Computed values

According to r²SCAN+rVV10, the reaction MoOF4 → MoOF3* + F* (opening one of the surface's Si-O bonds) on a-SiO2 with a surface OH coverage of 4.1 per nm² (1.45 nm² cell) (remark: not checked against measurements; one patch of a glass that a learned potential made; the slab has a lower form) has a reaction energy (from the separated reactants to the adsorbed products) of -1.48 eV.
According to HSE06-D3(BJ)//r²SCAN+rVV10, the reaction O-[C6H11]* + Hf(NMe2)4 → O-Hf(NMe2)3* + [C6H11]NMe2 (Hf(NMe2)4 = tetrakis(dimethylamido)hafnium) at a full inhibitor layer of 3-hexyne (bound by hexyne + H* → C6H11*; 2.8 per nm²) on Cu2O(100) with 5.6 bridging OH per nm² (a model of copper's native oxide) (1.43 nm² cell) (remark: not checked against measurements) has a reaction energy (from the separated reactants to the adsorbed products) of 2.54 eV and a reaction energy (from the separated reactants to the separated products) of -0.52 eV.
According to r²SCAN+rVV10//rev-vdW-DF2, the reaction HCO* → CH* + O* on Si-terminated hexagonal MoSi2(10-11) (remark: not checked against measurements) has a reaction energy (each species adsorbed separately) of -1.22 eV.
According to rev-vdW-DF2//r²SCAN+rVV10, the reaction FC6H4NH2 → C6H5FN* + H* (by C-H scission) on W (110), bare (1.13 nm² cell) (remark: not checked against measurements) has a reaction energy (from the separated reactants to the adsorbed products) of -3.15 eV.
At the r²SCAN+rVV10//rev-vdW-DF2 level, Al(Me-amd)(C2H5)2(ads) → Al(C2H5)2(ads) + Me-amd(ads) on IrAl(110) (Al/Ir-terminated) (Me-amd: N,N'-dimethylacetamidinate) (remark: this method puts whole depositions too far uphill) shows a reaction energy (each species adsorbed separately) of -0.30 eV.
At the rev-vdW-DF2//r²SCAN+rVV10 level, the reaction Ru(PhEt)(Et-chd) → Ru(PhEt)* + Et-chd* (Ru(PhEt)(Et-chd) = (1-ethyl-1,4-cyclohexadiene)(ethylbenzene)ruthenium) at a full inhibitor layer of trimethoxy(propyl)silane (bound by Si(nPr)(OMe)3 → SiC6H15O3* + ½ H2; 1.9 per nm²), less one molecule per cell, on Ru (0001), bare (1.57 nm² cell) (remark: not checked against measurements) shows a reaction energy (from the separated reactants to the adsorbed products) of -2.31 eV.
At the optB88-vdW//rev-vdW-DF2 level, the decomposition of adsorbed CH3NC to adsorbed CH3N and adsorbed atomic carbon over the Si-terminated (021) surface of C49-phase TiSi2 (lattice constants a < c < b) (remark: not checked against measurements) shows a reaction energy (each species adsorbed separately) of -1.23 eV.
According to RPBE//rev-vdW-DF2, Pt(CH3)2* dissociation into Pt(CH3)* and CH3* on Pt(111) (remark: this method puts whole depositions too far uphill) has a reaction energy (each species adsorbed separately) of 0.06 eV.